Q: What does r2SCAN+U give for CsGaVF6 in P312?
A: The density-of-states mass of conduction electrons is 0.59 m_e, the effective conduction band density of states (300 K) is 1.1e+19 per cm³, the splitting between the lowest CB and the next like-spin CB is 1.41 eV, the hole DOS effective mass is 36 m_e, the valence-band effective DOS at 300 K is 5.5e+21 per cm³ and the separation of the two highest valence bands in the VBM spin channel is 0.00 eV.

Q: What does DFT (r2SCAN) give for Ta5WMo4 in P4/mmm?
A: The mean atomic volume is 17 Å^3/atom.